First-principles data

Compound, Symmetry, Case, Functional, Remark, Result
corundum (alumina), -, "C_O, spin state with total moment 0 μB for defect charge +6 and 1 μB for defect charge +5, metastable form of the defect at charge +6", HISS, it has rearranged away from the named sites; one charge is never the lowest (negative U); the same atoms are lower as another defect; an unsure charge correction, "generalized coordinate change ΔQ, charge states +6/+5 1.96 amu^½ Å; largest single-atom relaxation between charge states +6 and +5 0.29 angstrom"
vacancy on the Ga site near the interface of Al2O3 and As-terminated In0.5Ga0.5As (001), -, "d = 2.4 Å from interface 2 into In0.5Ga0.5As, bottom As-terminated (001) face of In0.5Ga0.5As facing Al2O3, 4-fold As coordination", HSE06 hybrid DFT, one site in one model; the defect moves or rebonds away from this site; this method missed its lab check, "isotropic As-75 hyperfine coupling constant of the atom with the largest spin density, charge state +2 218.3 MHz"
"bare p(2×2) reconstruction of Ge(100), dimers buckled", -, "reaction SiH3(NiPr2) → SiH3* + NiPr2* (dissociative adsorption), 1.28 nm² surface cell", rev-vdW-DF2//r2SCAN+rVV10, not checked against measurements, "reactant adsorption energy (negative if bound) -0.78 eV; E_rxn (product vs. separated reactants) -0.75 eV; reaction energy for the lowest-energy site found, from separated reactants to product -1.15 eV"
CoCp(CO)2 adsorbed on a free monolayer of WS2, -, "molecular adsorption, coverage 0.72 nm⁻²", r2SCAN+rVV10, -, "total Bader charge summed over the adsorbate atoms, net of nuclear charge 0.00 e; vacuum level shift upon adsorption -0.40 eV"
Zn2SnO4 (P4122) with F/(F+O) = 1.56% (7.7×10²⁰ cm⁻³), -, "neutral charge state, periodic dopant images, 3 Zn and 1 Sn nearest neighbours, cell held at the pristine r2SCAN lattice, site symmetry 1, SOC neglected", LAK on r2SCAN geometries, "the same calculation in HSE06 missed its lab check; another form is close in energy, and other methods may prefer it", Fermi energy referenced to the VBM 3.153 eV; upward shift of the absorption onset energy 0.883 eV; optical effective mass of electrons m*_opt 0.402 m0; intraband plasma frequency 1.63 eV
gas-phase protolysis Pt(MeCp)(CH3)2Cl + HCl → Pt(MeCp)(CH3)Cl2 + CH4, -, -, ωB97X-D3(BJ), -, d(Pt–Cl) of the new bond in the first product 2.31 angstrom; Mayer bond order between the newly bonded Pt and Cl atoms in the first product 0.82; Hirshfeld stockholder charge on the first product's platinum atom 0.50 e; d(H–C) of the new bond in the second product 1.10 angstrom; H–C Mayer bond order in the second product (new bond) 1.00
monoclinic ZrO2, P21/c, "Ir on Zr's site, charge +1, spin 1, about C1 symmetry, nucleus: O with 1 Ir at 1.85 Å and 2 Zr at 2.18 to 2.27 Å, 1.85 Å from the atom with the most spin", DD-PBE0 on HSE06 geometries, the ground state is unsure, Fermi contact hyperfine coupling a_iso of ¹⁷O -11.5 MHz; anisotropic ¹⁷O hyperfine coupling constant b (A∥ = a + 2b) 13.0 MHz; ¹⁷O nuclear quadrupole coupling e²Qq/h -4.29 MHz; net unpaired spin inside the atomic Voronoi polyhedron 0.305 electrons
Si-O bond breaking by the HF/H3O⁺ pair in the water-solvated Si(CH3)2(OH)-OSi(OH)3 cluster model of a low-dielectric-constant organosilicate, -, "3 extra explicit H2O, [preassociated etchant] = 1 M, direct route, no adduct", LC-ωPBE-D3(BJ)/SMD//B3LYP-D4, this method missed its lab check, "reactant-complex free energy at 25 °C, referenced to the free reactants 13.5 kJ/mol; Gibbs energy ΔG of the post-reactive complex relative to the reactants at infinite separation (25 °C) 9.3 kJ/mol"
sodium chloride (NaCl), Fm-3m, "tensile loading in the [111] direction, uniaxial stress state", r2SCAN meta-GGA, -, d(Na–Cl) of the most stretched bond at tensile strain ε = 12.5% 2.874 angstrom; d(Na–Cl) of the most stretched bond at tensile strain ε = 15% 2.895 angstrom; d(Na–Cl) of the most stretched bond at tensile strain ε = 17.5% 2.917 angstrom; d(Na–Cl) of the most stretched bond at tensile strain ε = 20% 2.940 angstrom
"CH3C(C)NC(CH2)NC(CH2)CH2(ads) → CH3C(C)NCCH2(ads) + CH2C(CH2)N(ads) on η2-phase CuAl(001), Al/Cu-terminated, Miller indices referred to axes b < c < a", -, -, optB88-vdW//rev-vdW-DF2, not checked against measurements, reaction energy for separately adsorbed reactants and products -0.75 eV
rutile SnO2, P42/mnm, "Ta on Sn's site next to Zn on Sn's site, charge 0, spin 1/2, about Cs symmetry, nucleus: Sn with 6 O at 2.05 to 2.08 Å, 4.8 Å from the atom with the most spin, mean of 2 alike", r2SCAN on HSE06 geometries, the isotropic part lacks core polarization, isotropic ¹¹⁹Sn hyperfine coupling constant A_iso 21.7 MHz; A_dip(¹¹⁹Sn) (A∥ = A_iso + 2A_dip) -0.62 MHz
zinc-blende indium phosphide, F-43m, "Mn_In, N↑ − N↓ equivalent to 4 μB at q = 0 and 5 μB at q = -1", r2SCAN meta-GGA, depends on the cell's size; such values missed their lab check, "spectral width of the emission at T = 0 K (e⁻ capture, initial q = 0) 0.11 eV; free-to-bound emission linewidth at 0 K (hole capture in charge state -1) 0.09 eV"